Relaxed structures from a DFT study of interstitial O near the interface of amorphous HfO2 on amorphous InGa3Zn2O8

They can include metastable forms and reference structures, such as a clean host or a free molecule. Learned potentials proposed many of the starting structures, and made any amorphous part.

A periodic cell (Ga30Hf40In10O161Zn20, charge +2), relaxed in HSE06:
261
Lattice="11 0 0 0 11 0 0 0 25.96" pbc="T T T"
O 5.143 3.531 0.125
Ga 0.863 4.951 0.105
O 6.222 8.437 0.129
O 0.261 1.236 0.168
Ga 1.727 9.468 0.609
O 4.388 0.034 0.675
O 4.4 6.038 0.808
O 10.293 5.983 0.914
O 0.169 8.415 0.869
O 3.353 8.583 0.906
Zn 4.859 1.886 1.096
O 7.91 10.132 1.106
In 9.792 2.632 1.281
O 1.759 5.557 1.643
O 7.166 5.686 1.588
Zn 6.915 7.703 1.801
Zn 7.349 0.733 1.919
Zn 5.52 4.578 1.861
In 9.791 9.813 1.921
O 1.066 10.56 1.995
O 6.494 2.409 2.122
Ga 4.451 9.781 2.109
Ga 0.433 6.822 2.231
O 3.207 2.027 2.317
O 0.624 2.938 2.416
O 8.797 7.774 2.42
O 9.373 0.925 2.549
Ga 1.532 1.29 2.538
In 3.4 6.817 2.505
Ga 8.801 5.706 2.597
O 8.999 3.837 2.716
Zn 2.618 3.888 2.668
O 5.18 8.075 2.899
O 1.648 7.938 3.015
O 5.78 10.926 3.065
O 4.221 4.896 3.337
O 3.294 10.198 3.491
Zn 7.535 2.94 3.649
O 10.55 5.865 3.55
Ga 1.475 9.656 3.8
Zn 4.143 0.959 3.853
Ga 0.101 4.115 3.905
O 10.282 9.618 3.985
O 1.151 0.706 4.276
O 8.099 6.051 4.34
O 1.857 4.317 4.5
In 10.046 0.785 4.614
In 9.001 7.944 4.565
Ga 6.717 10.569 4.587
O 3.397 6.885 4.836
Ga 5.401 7.83 4.75
O 7.049 8.815 4.81
O 8.004 0.863 5.03
O 10.258 2.959 5.061
O 6.587 3.529 5.141
Ga 3.446 5.03 5.147
O 3.645 1.983 5.329
Ga 7.162 5.167 5.607
O 1.564 9.209 5.606
O 5.794 6.364 5.744
O 5.787 0.229 6.015
In 1.913 1.255 6.162
Zn 5.034 2.905 6.239
Ga 2.735 7.967 6.165
O 4.534 8.643 6.356
O 9.715 7.891 6.487
O 10.793 0.303 6.627
Ga 7.398 1.072 6.822
Ga 10.415 3.403 6.837
O 4.007 4.519 6.84
Zn 0.016 9.287 6.774
Ga 4.711 10.314 7.166
O 7.928 5.171 7.297
O 10.523 5.151 7.291
O 1.02 2.663 7.369
Zn 5.656 7.197 7.446
O 3 10.94 7.422
O 6.296 2.309 7.608
O 9.065 2.319 7.591
Ga 9.11 6.597 7.652
O 2.037 7.383 7.74
O 8.279 10.748 7.829
Ga 9.876 0.649 8.234
O 7.399 7.623 8.233
Zn 0.909 5.861 8.317
O 5.775 10.358 8.63
In 7.673 3.596 8.708
O 0.416 9.762 8.704
Ga 4.181 4.652 8.797
O 4.538 6.629 8.912
Ga 7.445 9.38 8.88
Ga 2.193 10.297 8.959
Zn 1.766 2.654 9.066
Zn 5.462 1.523 9.214
O 3.762 2.848 9.152
O 10.195 6.871 9.235
Ga 2.851 7.356 9.475
O 5.995 4.614 9.578
O 2.371 5.422 9.614
O 3.467 9.142 9.597
O 1.952 0.762 9.989
Ga 10.723 8.657 10.046
O 9.898 0.983 10.054
O 7.171 2.043 10.112
O 8.949 9.295 10.141
In 6.315 6.608 10.22
O 8.867 4.141 10.458
O 6.428 8.796 10.494
O 1.348 7.797 10.616
Ga 9.555 5.847 10.705
Ga 4.873 9.854 10.689
O 4.833 0.673 10.79
O 1.12 3.121 10.794
Ga 8.3 0.921 11.024
Zn 0.481 0.434 11.147
In 3.326 1.966 11.216
O 8.141 6.832 11.187
Ga 1.854 4.774 11.431
Zn 7.254 3.463 11.585
O 3.55 3.984 11.699
O 10.987 5.308 11.697
Ga 7.954 8.787 11.687
O 5.077 6.646 11.887
O 0.11 9.581 11.851
In 10.284 3.129 12.034
O 7.687 10.668 12.208
O 4.527 9.338 12.396
O 8.371 2.083 12.51
Ga 4.729 5.029 12.542
Ga 1.161 8.016 12.498
O 10.995 1.281 12.831
O 2.132 6.3 12.826
O 2.832 0.919 12.929
O 6.252 4.125 12.997
Zn 5.708 8.031 13.188
O 1.303 3.715 13.339
O 10.614 7.392 13.4
O 7.609 8.231 13.375
Zn 10.409 10.381 13.465
Zn 3.452 10.192 13.621
O 9.727 4.191 13.803
Hf 0.28 5.508 13.865
Hf 7.441 0.784 14.077
Hf 1.58 1.926 14.082
O 2.123 8.594 14.064
O 4.318 5.216 14.39
Zn 8.945 7.437 14.503
O 5.765 2.019 14.707
Hf 3.209 6.91 14.704
O 8.948 10.659 14.716
Hf 5.769 4.006 15.045
O 4.956 7.907 14.977
O 0.572 10.778 15.041
O 8.506 2.12 15.318
O 6.138 10.596 15.252
O 1.702 5.66 15.36
O 3.073 2.422 15.47
O 3.32 10.544 15.53
O 7.363 5.04 15.618
O 10.113 5.931 15.609
O 0.446 2.18 15.75
Hf 9.172 4.063 15.789
Hf 9.98 0.834 16.069
Hf 4.617 0.96 16.066
O 7.994 7.87 16.138
Hf 1.599 9.452 16.157
Hf 6.208 8.835 16.393
O 2.751 7.671 16.603
O 0.036 8.088 16.7
O 0.01 4.111 17.029
Hf 1.877 2.989 17.109
O 5.448 3.987 17.06
Hf 0.718 6.189 17.051
O 10.164 10.361 17.454
O 5.944 1.187 17.572
O 5.549 7.156 17.565
O 8.509 4.251 17.715
Hf 9.175 8.485 17.698
O 9.575 1.806 17.839
Hf 6.915 5.58 17.793
O 3.523 1.869 17.859
O 4.985 9.674 17.912
O 7.531 9.695 17.858
O 2.153 10.099 17.914
O 2.22 4.812 18.005
Hf 3.764 8.04 18.415
O 1.1 1.815 18.553
O 8.309 6.838 18.655
Hf 5.285 2.812 18.759
Hf 10.144 3.624 18.857
O 10.837 5.766 18.904
O 1.741 7.5 18.979
Hf 6.414 10.918 19.144
Hf 10.085 0.376 19.208
Hf 2.68 0.524 19.29
O 6.265 4.652 19.482
O 10.192 8.47 19.523
O 3.898 6.384 19.648
O 6.94 2.063 19.701
Hf 1.824 5.601 19.894
O 4.634 0.938 19.969
O 3.299 9.401 20.086
O 8.363 10.778 20.072
O 8.968 4.554 20.224
O 0.79 10.802 20.193
O 9.934 2.052 20.34
O 0.771 3.905 20.341
O 4.249 3.462 20.429
Hf 9.515 6.543 20.404
Hf 1.061 8.776 20.429
O 6.125 9.759 20.892
Hf 7.539 3.426 21.032
O 2.392 1.62 21.142
Hf 4.721 5.347 21.213
O 0.465 6.849 21.249
O 8.031 7.68 21.277
Hf 0.552 2.269 21.475
Hf 8.053 9.622 21.728
O 2.688 5.604 21.761
Hf 4.387 9.103 21.879
Hf 4.235 2.021 21.963
O 6.619 4.957 22.006
O 5.25 7.213 22.034
O 10.174 9.471 21.967
O 2.303 8.507 22.144
O 6.333 2.149 22.368
O 9.173 5.782 22.416
O 4.307 0.028 22.583
O 8.865 2.907 22.589
O 4.303 3.919 22.938
Hf 7.232 6.674 22.919
Hf 1.642 6.832 23.033
O 0.501 3.489 23.11
O 0.409 0.954 23.194
O 7.102 8.699 23.421
O 8.493 10.985 23.356
Hf 10.655 10.13 23.706
Hf 9.628 4.397 23.791
Hf 7.588 1.804 23.85
O 3.16 1.786 24.04
O 0.48 8.286 24.072
O 4.277 9.032 24.061
O 0.285 5.826 24.411
O 3.069 6.403 24.419
Hf 1.249 2.279 24.544
O 5.76 6 24.513
Hf 3.895 10.942 24.615
O 8.487 6.284 24.701
O 6.232 0.502 24.765
Hf 4.079 4.557 24.774
O 7.998 3.563 24.861
O 9.289 9.154 24.995
O 1.929 10.457 25.039
Hf 7.348 9.829 25.105
Hf 10.131 7.342 25.294
O 2.265 3.865 25.44
Hf 4.577 7.501 25.37
O 9.06 1.286 25.642
O 10.661 3.591 25.567
O 10.197 0.426 25.718
Zn 7.144 5.098 25.69

A periodic cell (Ga30Hf40In10O160Zn20), relaxed in r2SCAN:
260
Lattice="11 0 0 0 11 0 0 0 25.96" pbc="T T T"
O 6.32 8.417 0.062
O 1.049 1.236 0.268
Ga 1.825 9.312 0.535
Ga 0.804 4.459 0.647
O 4.505 5.812 0.644
O 4.257 10.96 0.6
Zn 4.255 1.916 0.688
O 0.514 8.036 0.84
O 3.495 8.465 0.869
In 9.101 2.638 1.041
O 10.358 5.749 1.013
O 7.758 10.033 1.419
Zn 6.938 0.786 1.559
O 1.938 5.52 1.765
Zn 7.086 7.994 1.822
In 9.855 9.87 1.76
O 7.176 5.722 1.851
O 1.1 10.317 1.942
Ga 1.107 1.327 2.095
Ga 4.45 9.752 2.055
O 3.122 1.986 2.198
O 7.031 2.6 2.181
O 0.771 3.256 2.247
O 9.996 1.042 2.317
Ga 0.669 6.81 2.289
O 8.992 7.766 2.291
In 3.613 6.675 2.417
Ga 8.968 5.768 2.555
Zn 6.078 4.294 2.732
Zn 2.7 3.768 2.832
O 9.272 3.904 2.769
O 5.697 0.09 2.942
O 5.26 8.077 2.855
O 1.903 7.891 3.1
O 4.314 4.802 3.437
O 3.421 10.124 3.542
O 10.696 6.002 3.637
Zn 3.967 0.994 3.673
Ga 1.604 9.65 3.699
Ga 0.075 4.157 3.793
Zn 8.092 2.814 3.907
O 10.296 9.663 3.919
O 1.265 0.809 4.066
O 8.27 6.11 4.353
Ga 6.77 10.696 4.361
In 10.204 0.74 4.509
In 9.121 7.999 4.489
O 1.836 4.208 4.631
O 7.138 8.941 4.636
Ga 5.487 7.942 4.703
O 6.627 3.702 4.848
O 8.114 0.968 4.88
O 3.471 6.83 4.899
O 10.23 2.971 5.005
O 3.765 2.032 5.229
Ga 3.409 5.007 5.2
Ga 7.244 5.266 5.556
O 1.605 9.28 5.554
O 5.932 6.504 5.712
O 5.927 0.26 5.901
In 1.973 1.365 6.002
Zn 5.177 2.953 6.08
Ga 2.756 7.998 6.087
O 4.572 8.715 6.295
O 9.745 7.957 6.478
O 10.893 0.354 6.56
Zn 0.066 9.328 6.718
Ga 7.492 1.049 6.752
Ga 10.479 3.43 6.775
O 4.15 4.518 6.835
Ga 4.767 10.412 7.036
O 3.061 0.052 7.348
O 1.099 2.724 7.309
O 7.954 5.19 7.264
O 10.542 5.178 7.273
Zn 5.64 7.266 7.41
O 6.39 2.349 7.48
O 9.143 2.325 7.552
Ga 9.133 6.64 7.609
O 2.046 7.45 7.699
O 8.386 10.741 7.747
Ga 9.98 0.65 8.202
O 7.411 7.653 8.212
Zn 0.935 5.9 8.275
O 5.837 10.455 8.514
In 7.732 3.602 8.662
O 0.426 9.847 8.664
Ga 4.235 4.657 8.765
Ga 7.465 9.43 8.825
O 4.556 6.658 8.876
Ga 2.241 10.367 8.867
Zn 1.788 2.68 9.029
Zn 5.485 1.536 9.116
O 3.803 2.857 9.13
O 10.218 6.919 9.204
Ga 2.863 7.402 9.434
O 3.498 9.194 9.54
O 6.035 4.62 9.566
O 2.379 5.466 9.58
O 1.973 0.793 9.954
O 9.933 1.018 10.035
O 7.19 2.035 10.038
Ga 10.737 8.715 10.013
O 8.952 9.35 10.11
In 6.338 6.646 10.169
O 8.871 4.169 10.432
O 6.424 8.855 10.441
O 1.366 7.856 10.587
O 4.862 0.705 10.735
Ga 9.566 5.882 10.667
Ga 4.867 9.888 10.693
O 1.14 3.154 10.759
Ga 8.316 0.926 10.992
Zn 0.522 0.464 11.142
In 3.352 2.004 11.198
O 8.157 6.875 11.159
Ga 1.852 4.82 11.407
Zn 7.219 3.467 11.528
O 3.554 4.039 11.662
O 10.982 5.335 11.677
Ga 7.951 8.816 11.665
O 0.095 9.617 11.835
O 5.1 6.697 11.853
In 10.275 3.142 12.01
O 7.681 10.684 12.19
O 4.528 9.38 12.401
O 8.352 2.102 12.472
Ga 4.745 5.076 12.512
Ga 1.149 8.05 12.484
O 10.996 1.294 12.821
O 2.111 6.33 12.805
O 2.828 0.952 12.914
O 6.223 4.101 12.961
Zn 5.702 8.058 13.203
O 1.291 3.737 13.33
O 10.593 7.427 13.391
O 7.604 8.249 13.357
Zn 10.37 10.409 13.454
Zn 3.462 10.229 13.647
O 9.704 4.197 13.789
Hf 0.235 5.533 13.861
O 2.117 8.627 14.043
Hf 7.404 0.797 14.079
Hf 1.583 1.963 14.095
O 4.283 5.248 14.35
Zn 8.926 7.487 14.536
O 5.722 2.01 14.695
Hf 3.169 6.928 14.703
O 8.911 10.671 14.717
Hf 5.696 4 15.041
O 4.909 7.946 14.965
O 0.498 10.752 15.049
O 8.47 2.13 15.317
O 6.12 10.608 15.278
O 1.638 5.685 15.355
O 3.047 2.471 15.492
O 3.287 10.593 15.533
O 7.282 5.056 15.571
O 10.041 5.962 15.593
O 0.428 2.144 15.76
Hf 9.092 4.102 15.781
Hf 9.93 0.834 16.102
Hf 4.595 0.992 16.12
O 7.931 7.903 16.144
Hf 1.549 9.449 16.153
Hf 6.141 8.855 16.444
O 2.689 7.671 16.593
O 10.973 8.103 16.705
O 5.381 3.893 17.022
O 10.923 4.101 17.021
Hf 0.657 6.199 17.08
Hf 1.809 2.976 17.155
O 5.441 7.153 17.538
O 10.068 10.371 17.504
O 5.923 1.173 17.633
O 8.401 4.249 17.692
Hf 6.806 5.6 17.809
Hf 9.106 8.475 17.751
O 9.486 1.814 17.882
O 3.463 1.857 17.894
O 4.911 9.676 17.949
O 7.455 9.668 17.934
O 2.106 10.112 17.881
O 2.152 4.815 18.006
Hf 3.653 8.047 18.436
O 1 1.781 18.567
O 8.197 6.819 18.67
Hf 5.248 2.813 18.821
Hf 10.013 3.626 18.876
O 10.703 5.74 18.882
O 1.616 7.482 18.967
Hf 10.031 0.402 19.258
Hf 2.626 0.487 19.327
Hf 6.374 10.91 19.252
O 6.018 4.751 19.413
O 10.097 8.404 19.548
O 3.802 6.452 19.706
O 6.883 2.067 19.822
Hf 1.74 5.598 19.924
O 4.585 0.905 19.995
O 3.197 9.392 20.078
O 8.338 10.772 20.143
O 8.798 4.492 20.238
O 0.734 10.761 20.17
O 0.671 3.884 20.3
O 4.153 3.416 20.45
Hf 9.425 6.455 20.441
O 9.781 2.067 20.488
Hf 0.935 8.739 20.523
O 6.119 9.714 20.971
O 2.301 1.616 21.13
Hf 4.7 5.293 21.207
Hf 7.605 3.22 21.314
O 0.367 6.742 21.253
O 8.027 7.635 21.314
Hf 0.487 2.293 21.534
O 2.606 5.52 21.748
Hf 4.325 8.983 21.833
Hf 8.108 9.571 21.82
O 10.277 9.417 21.931
Hf 4.148 1.988 22.005
O 6.598 4.843 21.986
O 5.293 7.136 22.024
O 2.239 8.364 22.142
O 6.158 2.087 22.495
O 9.084 5.638 22.472
O 4.109 10.914 22.467
O 4.208 3.959 22.952
Hf 7.247 6.605 22.961
O 8.556 2.837 23.063
O 0.335 3.481 23.111
Hf 1.557 6.676 23.094
O 0.421 0.898 23.219
O 8.688 10.703 23.48
O 7.291 8.614 23.551
Hf 10.69 10.089 23.746
O 4.329 8.884 23.947
O 3.163 1.683 24.02
Hf 9.607 4.393 24
O 0.272 8.121 23.966
Hf 6.965 2.148 24.398
O 3.11 6.378 24.359
O 0.224 5.717 24.474
O 5.833 5.927 24.472
Hf 3.849 10.776 24.488
O 6.02 0.242 24.608
Hf 1.25 2.201 24.62
Hf 4.058 4.541 24.832
O 8.498 6.331 24.806
O 1.902 10.09 24.851
Hf 7.529 9.961 25.15
Hf 4.687 7.459 25.327
O 8.017 3.761 25.353
Hf 10.21 7.236 25.426
O 5.332 2.977 25.475
O 2.29 3.816 25.537
O 9.606 9.37 25.525
O 10.6 3.329 25.624
O 8.083 1.109 25.801
Zn 7.07 5.382 25.939
